DFT results

Compound & Space group & System & Theory & Remark & Result \\
\hline
IrLaBa3O6 & R-3c & electron carriers & r²SCAN + SOC & - & absolute Seebeck coefficient S(T = 900 K) at doping level N = 1e+18 cm⁻³ -684 μV/K; absolute Seebeck coefficient S(T = 900 K) at doping level N = 1e+19 cm⁻³ -486 μV/K; absolute Seebeck coefficient S(T = 900 K) at doping level N = 1e+20 cm⁻³ -289 μV/K; absolute Seebeck coefficient S(T = 900 K) at doping level N = 1e+21 cm⁻³ -105 μV/K \\
BiGaRh2S6 & P21/m & electrons & HSE06 + SOC & - & absolute Seebeck coefficient S(T = 900 K) at doping level N = 1e+18 cm⁻³ -729 μV/K; absolute Seebeck coefficient S(T = 900 K) at doping level N = 1e+19 cm⁻³ -533 μV/K; absolute Seebeck coefficient S(T = 900 K) at doping level N = 1e+20 cm⁻³ -335 μV/K; absolute Seebeck coefficient S(T = 900 K) at doping level N = 1e+21 cm⁻³ -142 μV/K \\
Sc2VO8As & I-4m2 & electron carriers & r²SCAN + SOC & - & absolute Seebeck coefficient S(T = 900 K) at doping level N = 1e+18 cm⁻³ -740 μV/K; absolute Seebeck coefficient S(T = 900 K) at doping level N = 1e+19 cm⁻³ -542 μV/K; absolute Seebeck coefficient S(T = 900 K) at doping level N = 1e+20 cm⁻³ -346 μV/K; absolute Seebeck coefficient S(T = 900 K) at doping level N = 1e+21 cm⁻³ -167 μV/K \\
IrNdSi3 & I4mm & p-type transport & r²SCAN + SOC & The undoped crystal's own electrons and holes change the coefficient by 10 μV/K or more up to 10²¹ per cm³ at 300 K, up to 10²¹ at 600 K and up to 10²¹ at 900 K, and the second set's often at heavier doping and lower temperature too. Those values hang on the overlap, and on giving electrons and holes the same relaxation time. In the DFT code and without spin-orbit coupling, HSE06 gives these bands no gap & absolute Seebeck coefficient S(T = 900 K) at doping level N = 1e+18 cm⁻³ 5 μV/K; absolute Seebeck coefficient S(T = 900 K) at doping level N = 1e+19 cm⁻³ 5 μV/K; absolute Seebeck coefficient S(T = 900 K) at doping level N = 1e+20 cm⁻³ 6 μV/K; absolute Seebeck coefficient S(T = 900 K) at doping level N = 1e+21 cm⁻³ 7 μV/K \\
Re2SbO6 & C2/c & electron carriers & r²SCAN + SOC & The undoped crystal's own electrons and holes change the coefficient by 10 μV/K or more up to 10²¹ per cm³ at 300 K, up to 10²¹ at 600 K and up to 10²¹ at 900 K, and the second set's often at heavier doping and lower temperature too. Those values hang on the overlap, and on giving electrons and holes the same relaxation time. r2SCAN can close a real gap. HSE06 gives these bands no gap & absolute Seebeck coefficient S(T = 900 K) at doping level N = 1e+18 cm⁻³ -14 μV/K; absolute Seebeck coefficient S(T = 900 K) at doping level N = 1e+19 cm⁻³ -14 μV/K; absolute Seebeck coefficient S(T = 900 K) at doping level N = 1e+20 cm⁻³ -13 μV/K; absolute Seebeck coefficient S(T = 900 K) at doping level N = 1e+21 cm⁻³ -3 μV/K \\
Mg2La3Sb3O14 & R-3m & p-type transport & r²SCAN + SOC & - & absolute Seebeck coefficient S(T = 900 K) at doping level N = 1e+18 cm⁻³ 848 μV/K; absolute Seebeck coefficient S(T = 900 K) at doping level N = 1e+19 cm⁻³ 650 μV/K; absolute Seebeck coefficient S(T = 900 K) at doping level N = 1e+20 cm⁻³ 452 μV/K; absolute Seebeck coefficient S(T = 900 K) at doping level N = 1e+21 cm⁻³ 256 μV/K \\
PdCa4O6 & R-3c & p-type transport & HSE06 + SOC & - & absolute Seebeck coefficient S(T = 900 K) at doping level N = 1e+18 cm⁻³ 853 μV/K; absolute Seebeck coefficient S(T = 900 K) at doping level N = 1e+19 cm⁻³ 655 μV/K; absolute Seebeck coefficient S(T = 900 K) at doping level N = 1e+20 cm⁻³ 457 μV/K; absolute Seebeck coefficient S(T = 900 K) at doping level N = 1e+21 cm⁻³ 260 μV/K \\
marcasite iron disulphide & Pnnm & electron carriers & r²SCAN + SOC & The undoped crystal's own electrons and holes change the coefficient by 10 μV/K or more up to 10¹⁸ per cm³ at 900 K, and the second set's often at heavier doping and lower temperature too. Those values hang on the gap, and on giving electrons and holes the same relaxation time. r2SCAN usually makes a gap too narrow. HSE06 gives these bands a gap of 2.24 eV & absolute Seebeck coefficient S(T = 900 K) at doping level N = 1e+18 cm⁻³ -790 μV/K; absolute Seebeck coefficient S(T = 900 K) at doping level N = 1e+19 cm⁻³ -674 μV/K; absolute Seebeck coefficient S(T = 900 K) at doping level N = 1e+20 cm⁻³ -476 μV/K; absolute Seebeck coefficient S(T = 900 K) at doping level N = 1e+21 cm⁻³ -279 μV/K \\
ZnV2O6 & P-1 & electrons & HSE06 + SOC & - & absolute Seebeck coefficient S(T = 900 K) at doping level N = 1e+18 cm⁻³ -793 μV/K; absolute Seebeck coefficient S(T = 900 K) at doping level N = 1e+19 cm⁻³ -594 μV/K; absolute Seebeck coefficient S(T = 900 K) at doping level N = 1e+20 cm⁻³ -396 μV/K; absolute Seebeck coefficient S(T = 900 K) at doping level N = 1e+21 cm⁻³ -199 μV/K \\
Ti3HfBa4O12 & I4mm & electron carriers & HSE06 + SOC & - & absolute Seebeck coefficient S(T = 900 K) at doping level N = 1e+18 cm⁻³ -694 μV/K; absolute Seebeck coefficient S(T = 900 K) at doping level N = 1e+19 cm⁻³ -496 μV/K; absolute Seebeck coefficient S(T = 900 K) at doping level N = 1e+20 cm⁻³ -305 μV/K; absolute Seebeck coefficient S(T = 900 K) at doping level N = 1e+21 cm⁻³ -151 μV/K \\
InZnAsSe & R3m & electron carriers & r²SCAN + SOC & The undoped crystal's own electrons and holes change the coefficient by 10 μV/K or more up to 10¹⁸ per cm³ at 900 K, and the second set's often at heavier doping and lower temperature too. Those values hang on the gap, and on giving electrons and holes the same relaxation time. r2SCAN usually makes a gap too narrow. HSE06 gives these bands a gap of 0.90 eV & absolute Seebeck coefficient S(T = 900 K) at doping level N = 1e+18 cm⁻³ -282 μV/K; absolute Seebeck coefficient S(T = 900 K) at doping level N = 1e+19 cm⁻³ -149 μV/K \\
Ga2Ag2SeS3 & C2 & p-type transport & HSE06 + SOC & - & absolute Seebeck coefficient S(T = 900 K) at doping level N = 1e+18 cm⁻³ 743 μV/K; absolute Seebeck coefficient S(T = 900 K) at doping level N = 1e+19 cm⁻³ 545 μV/K; absolute Seebeck coefficient S(T = 900 K) at doping level N = 1e+20 cm⁻³ 351 μV/K; absolute Seebeck coefficient S(T = 900 K) at doping level N = 1e+21 cm⁻³ 173 μV/K \\